First-principles data

Task: estimate the HSE06 result for the complex formed by an oxygen interstitial and aluminum replacing silicon in β-trisilicon tetranitride in P6₃/m (energetically preferred configuration in each charge state) (remark: the supercell may bias an open shell's anisotropy; a charge isn't stable at this strain; not checked against measurements).
Answer: ε(+1/0) − E_VBM at -2% biaxial (001) strain -0.086 eV

Task: estimate the HSE06 result for Pb on Si's site in alpha-quartz SiO2 in P3221 (in its lowest form at each charge) (remark: a doubtful state; the supercell may bias an open shell's anisotropy; it may have changed its form; not checked against measurements).
Answer: ε(-1/-2) − E_VBM at -2% biaxial (001) strain 5.023 eV